- ordered PbSe0.8Te0.2 [#139]: HISS calculated smallest direct gap 0.729 eV
- WSTe [#6], two-dimensional (2D) nanosheet, thickness 1 layer: HSE06+D3 calculated smallest direct gap 1.813 eV, hole mass (harmonic mean over directions) 0.407 m_e
- MgCu2SiSe4 [I-42m], (100) surface, 11.3 Å film: HSE calculated smallest direct gap 2.052 eV
- KHSe3 [P-1], (100) surface, 18.9 Å film: HISS calculated smallest direct gap 2.249 eV
- Al2InSc2N5 [#44]: HSE12 calculated smallest direct gap 3.082 eV
- CdAs2(001) slab [#14], 4.1 Å thick film: HSE calculated smallest direct gap 1.265 eV
- Cs2TeCl4Br2 [#139]: WC calculated smallest direct gap 2.671 eV
- CaHe2ZrF6 [Fm-3m], (110) surface, 12.1 Å film: r2SCAN+D3(BJ)-ATM calculated smallest direct gap 6.391 eV